bare α-Al2O3(0001), surface Al atom (bonded to 3 O, and to O of the adsorbate; 0.3 Å above the adsorbate-free surface's top heavy atom) beside intact adsorbed H2O2, coverage 0.73 per nm² by HSE06 ΔSCF on r2SCAN+rVV10 geometries → binding energy offset of the aluminum 2p3/2 photoemission peak from the substrate's own peak 0.22 eV